compound & system & method & remark & result \\
\hline
bare W(110) surface & one impact of a neutral 5 eV F atom, normal incidence, impact parameters 0.87 Å to top-layer W and 0.84 Å to W at depth 2.1 Å, slab at 0 K, depth measured from the topmost host atom, positive inward & r2SCAN molecular dynamics & one trajectory, not a mean & projectile depth at 39 fs -1.50 Å; projectile depth at 46 fs -1.75 Å; projectile depth at 75.8 fs -2.31 Å; projectile depth at 106.2 fs -1.77 Å; projectile depth at 138.7 fs -1.59 Å; projectile depth at 177.8 fs -3.85 Å \\
graphite(0001) slab & one impact of a neutral 80 eV Ar atom, θi = 0° from the normal, aim point 0.1 Å off the center of the widest top-layer gap, impact parameter b = 1.32 Å (top C) and 1.36 Å (top C), T_slab = 0 K, depth = 0 at the topmost host atom, positive downward & r2SCAN molecular dynamics & one trajectory, not a mean & projectile depth at 0.7 fs -3.17 Å; projectile depth at 4 fs -2.52 Å; projectile depth at 7.3 fs -1.87 Å; projectile depth at 10.8 fs -1.23 Å; projectile depth at 13.1 fs -0.85 Å; projectile depth at 14.9 fs -0.59 Å \\
Cl-covered GaN(0001), θ = 0.75 per top Ga atom & one impact of a neutral 35 eV Ar atom, polar angle 0°, aim offset 0.1 Å from the middle of the largest open gap between the top atoms, incoming line 0.89 Å from Ga (0.1 Å below top) and 0.96 Å from N (0.7 Å below top), 0 K substrate, depths below the host's highest atom, negative above it & r2SCAN molecular dynamics & one trajectory, not a mean & projectile depth at 1 fs -4.77 Å; projectile depth at 6 fs -4.12 Å; projectile depth at 11 fs -3.47 Å; projectile depth at 16.1 fs -2.83 Å; projectile depth at 21.5 fs -2.18 Å; projectile depth at 27 fs -1.53 Å \\
Si(111), with one H on each top Si atom & one impact of a neutral 25 eV Ar atom, incident along the normal, on a line that passes 1.72 Å from H 1.5 Å above the top and 1.72 Å from Si at the top, slab at 0 K, depths below the host's highest atom, negative above it & r2SCAN molecular dynamics & one trajectory, not a mean & projectile depth at 39.7 fs -0.04 Å; projectile depth at 47.6 fs 0.55 Å; projectile depth at 75.4 fs 2.40 Å; projectile depth at 205.8 fs 3.72 Å; projectile depth at 369.1 fs 4.41 Å; projectile depth at 532.1 fs 4.10 Å \\
Si₀.₅Ge₀.₅(100)-(2×1):Cl surface with one Cl bonded to each dimer atom & one impact of a neutral 15 eV Ar atom, incidence angle 0° from the normal, aiming point displaced 0.1 Å from the centre of the widest gap between the outermost atoms, closest approach of the incident line 1.85 Å to Ge 1.2 Å down and 0.23 Å to Ge 2.5 Å down from the top, substrate temperature 0 K, depths taken below the uppermost host atom, with negative values above it & r2SCAN molecular dynamics & one trajectory, not a mean & projectile depth at 245.1 fs -4.93 Å \\
initially bare TiN(100), after adding 8.4 Cl per nm² & one impact of a neutral 50 eV Ar atom, incidence 0° from the normal, target 0.1 Å from the outermost atom, Cl, straight path 0.10 Å from Cl elevated 2.2 Å above the top and 0.10 Å from Ti at the top, T_slab = 0 K, depth counted down from the host's highest atom, negative above & r2SCAN molecular dynamics & one trajectory, not a mean & projectile depth at 0.8 fs -5.87 Å; projectile depth at 5 fs -5.22 Å; projectile depth at 9.2 fs -4.57 Å; projectile depth at 13.5 fs -3.93 Å; projectile depth at 18.7 fs -3.30 Å; projectile depth at 20 fs -3.21 Å \\
(2×1)-O phase on Mo(110), with half a monolayer of O in threefold hollow sites & one impact of a neutral 25 eV Xe atom, normal incidence (θ = 0°), target point 0.1 Å from the highest Mo atom, passing 1.77 Å from O 1.1 Å above the top and 1.78 Å from O 1.1 Å above the top, slab held at 0 K, depth below the uppermost host atom (negative values above it) & r2SCAN molecular dynamics & one trajectory, not a mean & projectile depth at 73.3 fs -1.51 Å; projectile depth at 115.2 fs -1.58 Å; projectile depth at 199.2 fs -2.43 Å; projectile depth at 282.2 fs -3.55 Å; projectile depth at 360.2 fs -4.69 Å; projectile depth at 444.2 fs -5.84 Å \\
β-Si3N4(0001) with 6.0 NH2 and 6.0 NH per nm², after 4.0 exchanges per nm² of NH2 for F & one impact of a neutral 50 eV Ar atom, incident along the normal, on a line that passes 1.43 Å from F 0.2 Å below the top and 1.64 Å from H 0.8 Å below the top, slab at 0 K, depths below the host's highest atom, negative above it & r2SCAN molecular dynamics & one trajectory, not a mean & projectile depth at 0.8 fs -2.70 Å; projectile depth at 5 fs -2.05 Å; projectile depth at 9.2 fs -1.40 Å; projectile depth at 13.4 fs -0.76 Å; projectile depth at 17.8 fs -0.15 Å; projectile depth at 23.7 fs 0.49 Å \\
chlorinated m-HfO₂(-111) with 2.3 on-top Cl and 6.9 bridge-site Cl per nm² & one impact of a neutral 15 eV Ar atom, polar angle 0°, aim offset 0.1 Å from the middle of the largest open gap between the top atoms, incoming line 0.14 Å from O (0.6 Å below top) and 1.89 Å from Hf (0.1 Å below top), 0 K substrate, depths below the host's highest atom, negative above it & r2SCAN molecular dynamics & one trajectory, not a mean & projectile depth at 1.3 fs -4.84 Å; projectile depth at 8.9 fs -4.19 Å; projectile depth at 16.6 fs -3.54 Å; projectile depth at 24.3 fs -2.91 Å; projectile depth at 32.3 fs -2.29 Å; projectile depth at 43.1 fs -1.59 Å \\
α-cristobalite SiO2(101) with 4.9 single silanols per nm², after adding 2.5 HF per nm² & one impact of a neutral 25 eV Ar atom, incident along the normal, aimed at a point 0.1 Å from the highest Si atom, on a line that passes 0.65 Å from F 0.4 Å above the top and 0.10 Å from Si 1.1 Å below the top, slab at 0 K, depths below the host's highest atom, negative above it & r2SCAN molecular dynamics & one trajectory, not a mean & projectile depth at 64.2 fs -0.26 Å; projectile depth at 104.7 fs -0.52 Å; projectile depth at 148.2 fs -0.98 Å; projectile depth at 193.2 fs -1.71 Å; projectile depth at 238.2 fs -2.58 Å \\